Simulation summary

DFT (PBE) gives FeCoNi (space group Pmm2, orthorhombic) (periodic 1/1 multilayer) a density of 8.619 g/cm³, a mean distance to the nearest neighbour of 2.466 Å, a lattice constant a of 2.468 Å, a lattice constant b of 12.32 Å, a lattice constant c of 4.398 Å and a mean distance from Co to its 12 nearest neighbours of 2.504 Å.
PBE+D3(BJ) predicts that a 2D form of Y2Te2Se (parallel-stacked bilayer, Te on top of Y) has an ionization energy of 5.7 eV.
DFT-LDA predicts that a 2D form of SnS2 (bilayer, one layer rotated by 180°, S directly above Sn) has a binding energy of the two layers of 0.219 J/m².
DFT-LDA gives a 2D form of InSe (remark: doubtful: it includes the strain energy of another functional's geometry) a formation energy of -0.4 eV/atom.
DFT (PBEsol) gives Fe2Rh2N (space group P4/mmm, tetragonal) a net magnetic moment of 1.3 μB/atom.
PBE+D3(BJ) gives a sheet of Sb2Se2Te (two layers, parallel, Se over Se) a calculated smallest direct gap of 0.417 eV.
DFT-LDA gives a 2D form of VSSe (bilayer, one layer rotated by 180°, Se directly above V) (remark: doubtful) a work function of 5.7 eV.
PET-OMat-S (machine-learned potential) gives CrNiAs (space group Pmm2, orthorhombic) a shear modulus (Hill average) of 21.07 GPa, a Young's modulus (Hill average) of 58.93 GPa and a highest zone-centre vibration of the computed cell of 297.2 cm⁻¹.